HSE06 run on zinc-blende SiGe (No. 216), Hg-on-Si substitution, an ordered alloy, charge -1, spin 1/2, about Cs symmetry, nucleus: Ge with 4 Si at 2.39 to 2.40 Å, 3.82 Å from the atom with the most spin (remark: sensitive to the k-mesh; the isotropic part lacks core polarization) finished: a_iso(⁷³Ge) = -7.19 MHz, ⁷³Ge anisotropic hf coupling A_aniso (A∥ = A_iso + 2A_aniso) = -1.92 MHz
r2SCAN on HSE06 geometries run on germanium-I, P-vacancy complex (P(Ge)–Vac(Ge)), at the measured lattice, charge -2, spin 1/2, about Cs symmetry, nucleus: Ge with 4 Ge at 2.45 to 2.46 Å, 4.32 Å from the atom with the most spin, mean of 2 alike (remark: probably depends on the cell's size; sensitive to the k-mesh; the isotropic part lacks core polarization) finished: a_iso(⁷³Ge) = -4.61 MHz, ⁷³Ge anisotropic hf coupling A_aniso (A∥ = A_iso + 2A_aniso) = -1.02 MHz
HSE06 run on tetragonal germania, Si–vacancy defect pair (Si(Ge)–Vac(Ge)), charge -3, spin 1/2, about C1 symmetry, nucleus: Ge with 6 O at 1.88 to 1.93 Å, 3.16 Å from the atom with the most spin (remark: the isotropic part lacks core polarization) finished: a_iso(⁷³Ge) = 2.06 MHz, ⁷³Ge anisotropic hf coupling A_aniso (A∥ = A_iso + 2A_aniso) = -0.10 MHz
HSE06 run on m-zirconium dioxide, Ge–F defect pair (Ge(Zr)–F(i)), charge 0, spin 1/2, about C1 symmetry, nucleus: Ge with 4 O at 1.80 to 1.83 Å, part of the defect, 3.57 Å from the atom with the most spin (remark: a lower, rearranged state exists; the isotropic part lacks core polarization) finished: a_iso(⁷³Ge) = 0.13 MHz, ⁷³Ge anisotropic hf coupling A_aniso (A∥ = A_iso + 2A_aniso) = -0.04 MHz
r2SCAN on HSE06 geometries run on cubic Y2O3 (Ia-3), Ge on Y's site next to N on O's site, charge +3, spin 1/2, on the Y site with 6 O at a mean 2.28 Å, about C1 symmetry, nucleus: Ge with 4 O at 1.85 to 1.94 Å and 1 N at 1.90 Å, part of the defect, 1.9 Å from the atom with the most spin (remark: the isotropic part lacks core polarization) finished: a_iso(⁷³Ge) = 23.8 MHz, ⁷³Ge anisotropic hf coupling A_aniso (A∥ = A_iso + 2A_aniso) = 0.57 MHz
r2SCAN on HSE06 geometries run on wurtzite gallium(III) nitride (No. 186), Ge–vacancy defect pair (Ge(Ga)–Vac(N)), charge +1, spin 1/2, about C3v symmetry, nucleus: Ge with 3 N at 1.92 Å, part of the defect and with the most spin (remark: the isotropic part lacks core polarization) finished: a_iso(⁷³Ge) = -427 MHz, ⁷³Ge anisotropic hf coupling A_aniso (A∥ = A_iso + 2A_aniso) = -13.4 MHz
DD-PBE0 on HSE06 geometries run on α-Al2O3 (R-3c), Ge on Al's site next to N on O's site, charge -1, spin 1/2, about C1 symmetry, nucleus: Ge with 1 N at 1.79 Å and 4 O at 1.98 to 2.21 Å, part of the defect and with the most spin (remark: this charge is never the stable one; the isotropic part lacks core polarization) finished: a_iso(⁷³Ge) = -1326 MHz, ⁷³Ge anisotropic hf coupling A_aniso (A∥ = A_iso + 2A_aniso) = -12.2 MHz